{"formula": "GaAs (gallium arsenide)", "case": "Os substituting for Ga (Os_Ga), energetically preferred configuration in each charge state", "xc": "r2SCAN meta-GGA", "remark": "the spin is unsure", "lowest principal elastic dipole moment at charge -1 and EF = Ev (positive sign: defect expands the lattice) [eV]": -4.1, "P2 (principal elastic dipole components ordered P1 ≤ P2 ≤ P3, positive = expansive), q = -1, EF = E_VBM [eV]": 1.6, "P1 in the -1 charge state for EF = Ev (elastic dipole principal values ordered P1 ≥ P2 ≥ P3, positive for dilatation of the crystal) [eV]": 1.6}
{"formula": "β-Ga2O3", "sg": "C2/m", "case": "Li–Hf defect pair (Li_Ga–Hf_Ga), energetically preferred configuration in each charge state", "xc": "r2SCAN meta-GGA", "remark": "not checked against measurements", "lowest principal elastic dipole moment at charge -1 and EF = Ev (positive sign: defect expands the lattice) [eV]": 10.8, "P2 (principal elastic dipole components ordered P1 ≤ P2 ≤ P3, positive = expansive), q = -1, EF = E_VBM [eV]": 11.2, "P1 in the -1 charge state for EF = Ev (elastic dipole principal values ordered P1 ≥ P2 ≥ P3, positive for dilatation of the crystal) [eV]": 12.7}
{"formula": "monoclinic HfO2", "case": "Sc–N defect pair (Sc_Hf–N_O), energetically preferred configuration in each charge state", "xc": "HSE06 hybrid DFT", "remark": "the spin is unsure; not checked against measurements", "lowest principal elastic dipole moment at charge +2 and EF = Ev (positive sign: defect expands the lattice) [eV]": -3.5, "P2 (principal elastic dipole components ordered P1 ≤ P2 ≤ P3, positive = expansive), q = +2, EF = E_VBM [eV]": 2.3, "P1 in the +2 charge state for EF = Ev (elastic dipole principal values ordered P1 ≥ P2 ≥ P3, positive for dilatation of the crystal) [eV]": 10.0}
{"formula": "monoclinic ZrO2", "sg": "P21/c", "case": "Si–Ge defect pair (Si_Zr–Ge_Zr), energetically preferred configuration in each charge state", "xc": "HSE06 hybrid DFT", "remark": "not checked against measurements", "algebraically smallest eigenvalue of Pij, the elastic dipole tensor, in the 0 charge state (positive if the crystal expands) [eV]": -18.3, "middle principal value of the elastic dipole tensor Pij at q = 0 (positive = expands the crystal) [eV]": -5.1, "elastic dipole tensor, max. principal value (q = 0, > 0 for expansion) [eV]": 1.5}
{"formula": "GaN (gallium nitride)", "case": "Li–As defect pair (Li_Ga–As_N), energetically preferred configuration in each charge state", "xc": "r2SCAN meta-GGA", "remark": "not checked against measurements", "lowest principal elastic dipole moment at charge -1 and EF = Ev (positive sign: defect expands the lattice) [eV]": 11.5, "P2 (principal elastic dipole components ordered P1 ≤ P2 ≤ P3, positive = expansive), q = -1, EF = E_VBM [eV]": 19.4, "P1 in the -1 charge state for EF = Ev (elastic dipole principal values ordered P1 ≥ P2 ≥ P3, positive for dilatation of the crystal) [eV]": 19.4}
{"formula": "4H-SiC", "sg": "P63mc", "case": "H–Sc defect pair (H_i–Sc_Si), energetically preferred configuration in each charge state", "xc": "DD-r2SCAN", "remark": "not checked against measurements", "lowest principal elastic dipole moment at charge -2 and EF = Ev (positive sign: defect expands the lattice) [eV]": 17.1, "P2 (principal elastic dipole components ordered P1 ≤ P2 ≤ P3, positive = expansive), q = -2, EF = E_VBM [eV]": 17.8, "P1 in the -2 charge state for EF = Ev (elastic dipole principal values ordered P1 ≥ P2 ≥ P3, positive for dilatation of the crystal) [eV]": 20.8}
{"formula": "bixbyite In2O3", "sg": "Ia-3", "case": "N on O's site next to Ti on In's site, in its lowest form at each charge", "xc": "HSE06 hybrid DFT", "remark": "the supercell may bias an open shell's anisotropy; not checked against measurements", "lowest principal elastic dipole moment at charge +3 and EF = Ev (positive sign: defect expands the lattice) [eV]": 1.2, "P2 (principal elastic dipole components ordered P1 ≤ P2 ≤ P3, positive = expansive), q = +3, EF = E_VBM [eV]": 3.3, "P1 in the +3 charge state for EF = Ev (elastic dipole principal values ordered P1 ≥ P2 ≥ P3, positive for dilatation of the crystal) [eV]": 7.3}
{"formula": "theta-Al2O3", "case": "Hf–F defect pair (Hf_Al–F_O), energetically preferred configuration in each charge state", "xc": "r2SCAN meta-GGA", "remark": "not checked against measurements", "lowest principal elastic dipole moment at charge -2 and EF = Ev (positive sign: defect expands the lattice) [eV]": 16.3, "P2 (principal elastic dipole components ordered P1 ≤ P2 ≤ P3, positive = expansive), q = -2, EF = E_VBM [eV]": 23.8, "P1 in the -2 charge state for EF = Ev (elastic dipole principal values ordered P1 ≥ P2 ≥ P3, positive for dilatation of the crystal) [eV]": 25.8}